Simulation summary

NaCuHf2Se5 (Cmcm) by r2SCAN => distance between the nearest copper and selenium atoms 2.40 Å, distance between the nearest hafnium and selenium atoms 2.67 Å, distance between the nearest sodium and selenium atoms 3.07 Å
RbTbTe2 (R-3m) by r²SCAN+rVV10 => distance between the nearest terbium and tellurium atoms 3.11 Å, distance between the nearest rubidium and tellurium atoms 3.61 Å
Ba2CaAmO6 (P21/c) by r2SCAN => distance between the nearest americium and oxygen atoms 2.05 Å, distance between the nearest calcium and oxygen atoms 2.30 Å, distance between the nearest barium and oxygen atoms 2.69 Å
La4Bi2TeSe (P2/m) by r²SCAN+rVV10 => distance between the nearest lanthanum and selenium atoms 3.15 Å, distance between the nearest lanthanum and bismuth atoms 3.22 Å, distance between the nearest lanthanum and tellurium atoms 3.23 Å